Simulation summary

With LAK on r2SCAN geometries, we obtain for an O atom (neighbours Ga at 1.87 Å (which has 4 O), Zn at 2.00 Å (4 O), Ga at 2.03 Å (5 O), Zn at 2.04 Å (6 O); 2.36 Å from the defect) at interstitial H (charge 0; as H on metal; nearest metals Zn at 1.7 Å, Ga at 1.9 Å, Ga at 2.6 Å, Zn at 2.8 Å and Ga at 3.4 Å) in amorphous Ga-Zn oxide (Ga:Zn = 2:1) (remark: a learned potential made the glass; the structure isn't a minimum in HSE06; this form is never the stable one in HSE06) an isotropic ¹⁷O hyperfine coupling of -40.8 MHz, a principal ¹⁷O hyperfine value (smallest in size) of -22.0 MHz, a principal ¹⁷O hyperfine value (middle in size) of -22.3 MHz and a principal ¹⁷O hyperfine value (largest in size) of -78.1 MHz. With transition-state theory on r2SCAN+rVV10, we obtain for the etch step (*Ge)2(*SiF)SiF + HF(g) → (*Ge)(*SiF)SiF2 + *GeH (HF breaking the Si-Ge back bond; Ge in place of two of the site's Si neighbours) on F/Si(100)-(2×1) with F-Si-Si-F dimers (supercell cross-section 1.18 nm²) (remark: this method missed its lab check on barriers) a log10 of the rate of crossing the barrier in s⁻¹ (from the gas at 1 Torr, per free site, 25 °C) of -13.8, a log10 of the rate of crossing the barrier in s⁻¹ (from the gas at 1 Torr, per free site, 250 °C) of -6.7, a log10 of the rate of crossing the barrier in s⁻¹ (from the gas at 1 Torr, per free site, 600 °C) of -2.8, a log10 of the rate constant of crossing the barrier in s⁻¹ (from the adsorbed state, 25 °C) of -10.8, a log10 of the rate constant of crossing the barrier in s⁻¹ (from the adsorbed state, 250 °C) of -1.1 and a log10 of the rate constant of crossing the barrier in s⁻¹ (from the adsorbed state, 600 °C) of 4.1.